| Crystal | Functional | Remark | Log10 of the desorption rate constant in s⁻¹ (200 °C) | Log10 of the desorption rate constant in s⁻¹ (300 °C) | Log10 of the desorption rate constant in s⁻¹ (400 °C) |
|---|---|---|---|---|---|
| CH3NH2(ads) on Mo(321) | detailed balance with unit sticking on rev-vdW-DF2 | this method missed its lab check on binding energies | 2.5 | 4.9 | 6.5 |